{"compound": "yttrium ruthenium silicide (YRu2Si2)", "space_group": "I4/mmm, no. 139", "system": "substitutional Ce impurity at the Y site, 1 in 5", "method": "PBE", "remark": "doubtful: it includes the strain energy of another functional's geometry", "substitution energy [eV]": 0.1}
{"compound": "GeSiO4", "space_group": "P21/c, no. 14", "system": "substitutional Cr impurity at the Ge site, 1 in 8", "method": "r2SCAN+rVV10", "remark": "doubtful: it includes the strain energy of another functional's geometry", "substitution energy [eV]": -0.8}
{"compound": "KTiPBr2", "space_group": "P-6m2, no. 187", "system": "substitutional Se impurity at the P site, 1 in 7", "method": "PET-MAD-S 1.6 (machine-learned potential)", "substitution energy [eV]": -1.4}
{"compound": "TaNbCN", "space_group": "P3m1, no. 156", "system": "substitutional Se impurity at the C site, 1 in 9", "method": "MACE-MPA-0 (machine-learned potential)", "substitution energy [eV]": 2.9}
{"compound": "B20 CoSi", "space_group": "P213", "system": "Ga substituting for Si, 1 in 16", "method": "PBEsol", "remark": "doubtful", "substitution energy [eV]": 0.9}
{"compound": "indium aluminum nitride (InAlN2)", "space_group": "P3m1, no. 156", "system": "substitutional Cd impurity at the Al site (site 2 of 2), 1 in 8", "method": "PBEsol", "substitution energy [eV]": 4.7}
{"compound": "zinc sulfide (ZnS)", "space_group": "Cm, no. 8", "system": "substitutional Cd impurity at the Zn site (site 2 of 5), 1 in 15", "method": "PBEsol", "substitution energy [eV]": 0.5}
{"compound": "ZnSiN2", "space_group": "R3m, no. 160", "system": "substitutional Al impurity at the Si site, 1 in 7", "method": "PET-MAD-S 1.6 (machine-learned potential)", "substitution energy [eV]": -0.6}
{"compound": "cubic Hf3N4", "space_group": "I-43d", "system": "Ge substituting for N, 1 in 16", "method": "SevenNet-l3i5 (machine-learned potential)", "substitution energy [eV]": 5.4}
{"compound": "RuNiAgAl2", "space_group": "I4mm", "system": "Pt substituting for Ag, 1 in 5", "method": "PET-OMat-S (machine-learned potential)", "substitution energy [eV]": -1.1}
{"compound": "CsKAgGaF6", "space_group": "F-43m, no. 216", "system": "substitutional Ba impurity at the Cs site, 1 in 4", "method": "PBE", "substitution energy [eV]": -1.5}
{"compound": "RbCuTe", "space_group": "P4/nmm", "system": "Zn substituting for Cu, under +1% of biaxial strain in the (001) plane, 1 in 8", "method": "SevenNet-0 (machine-learned potential)", "remark": "doubtful: it relaxed to a cell whose proportions differ from the given one's by over 8%", "substitution energy [eV]": -0.6}
{"compound": "intermetallic PtIn2", "space_group": "Fm-3m, no. 225", "system": "substitutional Bi impurity at the In site, 1 in 16", "method": "PBE", "substitution energy [eV]": 0.5}
{"compound": "gallium aluminum arsenide (Ga4Al3As7)", "space_group": "Cm, no. 8", "system": "substitutional Ge impurity at the Al site (site 2 of 3), 1 in 6", "method": "PBEsol", "remark": "doubtful: it includes the strain energy of another functional's geometry", "substitution energy [eV]": 1.5}
{"compound": "intermetallic BaMg14Ga", "space_group": "Amm2, no. 38", "system": "substitutional Ag impurity at the Mg site (site 1 of 7), 1 in 28", "method": "PBEsol", "remark": "doubtful: it includes the strain energy of another functional's geometry", "substitution energy [eV]": -0.1}
{"compound": "magnesium zinc oxide (Mg3ZnO4)", "space_group": "Pm-3m, no. 221", "system": "substitutional Ga impurity at the Mg site, 1 in 12", "method": "vdW-DF", "remark": "doubtful: it includes the strain energy of another functional's geometry", "substitution energy [eV]": 4.6}
{"compound": "indium gallium aluminum arsenide (In3GaAl3As7)", "space_group": "Cm, no. 8", "system": "substitutional Ge impurity at the As site (site 3 of 7), 1 in 21", "method": "PBEsol", "remark": "doubtful", "substitution energy [eV]": 1.2}
{"compound": "Si4GeC3", "space_group": "P-43m", "system": "P substituting for Ge, 1 in 4", "method": "SevenNet-0 (machine-learned potential)", "substitution energy [eV]": -1.7}
{"compound": "C15b ZrNi5", "system": "substitutional Ti impurity at the Zr site, 1 in 4", "method": "PBE", "substitution energy [eV]": 0.6}
{"compound": "tungsten molybdenum sulfide (WMoS4)", "space_group": "P-3m1, no. 164", "system": "substitutional Sb impurity at the Mo site, 1 in 8", "method": "PET-OMat-S+D3(BJ) (machine-learned potential)", "substitution energy [eV]": 5.5}
{"compound": "Bi2Sb4Se2Te7", "space_group": "P1, no. 1", "system": "substitutional Hf impurity at the Bi site (next to 2 Se and 4 Te), 1 in 4", "method": "PW91", "remark": "doubtful: it includes the strain energy of another functional's geometry", "substitution energy [eV]": -1.5}
{"compound": "scandium aluminum oxide (ScAlO3)", "space_group": "R32, no. 155", "system": "substitutional Zn impurity at the Al site, 1 in 8", "method": "SevenNet-0 (machine-learned potential)", "substitution energy [eV]": 4.9}
{"compound": "beta-InSe", "system": "substitutional P impurity at the Se site, 1 in 16", "method": "PBE+D3(BJ)", "remark": "doubtful", "substitution energy [eV]": 1.6}
{"compound": "vanadium titanium silicide (VTi3Si4)", "space_group": "Pmmm, no. 47", "system": "substitutional Zr impurity at the Ti site (site 3 of 3), 1 in 12", "method": "PET-MAD-S 1.6 (machine-learned potential)", "substitution energy [eV]": 0.3}
{"compound": "GeSi3", "space_group": "P3m1", "system": "P substituting for Si (site 8 of 12), 1 in 48", "method": "PBEsol", "substitution energy [eV]": 0.1}
{"compound": "half-Heusler TiNiSn", "system": "substitutional La impurity at the Ti site, 1 in 8", "method": "PBEsol", "substitution energy [eV]": 1.2}
{"compound": "In2SeS", "space_group": "R3m, no. 160", "system": "substitutional Te impurity at the Se site, 1 in 7", "method": "PBEsol+D3", "remark": "doubtful: it includes the strain energy of another functional's geometry", "substitution energy [eV]": 0.6}
{"compound": "RbAu", "space_group": "Pm-3m", "system": "Zn substituting for Au, 1 in 16", "method": "RPBE", "remark": "doubtful: it includes the strain energy of another functional's geometry", "substitution energy [eV]": 0.9}
{"compound": "Ge5Si7", "space_group": "P1, no. 1", "system": "substitutional Al impurity at the Ge site (site 5 of 5), 1 in 10", "method": "PBEsol", "remark": "doubtful", "substitution energy [eV]": 0.8}
{"compound": "WGeSi", "space_group": "C2/m, no. 12", "system": "substitutional In impurity at the Ge site, 1 in 12", "method": "PBEsol", "substitution energy [eV]": 1.3}
{"compound": "2H-LaBr2", "system": "substitutional Ti impurity at the La site, 1 in 8", "method": "PBE+D3(BJ)", "substitution energy [eV]": 1.8}
{"compound": "δ-WN", "space_group": "P-6m2", "system": "O substituting for N, 1 in 18", "method": "PBEsol", "substitution energy [eV]": -0.3}